Calculated properties

HSE06 predicts that BaSn2S3 [C2/c] has a theoretical energy gap of 1.48 eV.